DFT results

r²SCAN ΔSCF on r²SCAN+rVV10 geometries run on amorphous SiO₂ surface at a coverage of 4.1 OH per nm², surface O atom (bonded to Si, and to Hf of the adsorbate; accepting an H bond from O; 0.4 Å below the adsorbate-free surface's top heavy atom) beside reacted Hf(NEtMe)4 (turned into C12H33HfN4 (with H from the slab, on O)), coverage 0.69 per nm² (remark: its lab check passed, but had no case like this; one small patch, and a learned potential made the glass; the surface is metastable, as it has a lower form; other products may be lower) finished: core-level O 1s binding energy (from the vacuum level of the adsorbate-free surface, calibrated to one measured line) = 536.33 eV, core-level O 1s binding-energy shift (relative to the substrate's own line) = -1.87 eV, initial-state part of the O 1s shift (relative to the substrate's own line) = -1.25 eV, final-state (screening) part of the O 1s shift (relative to the substrate's own line) = -0.62 eV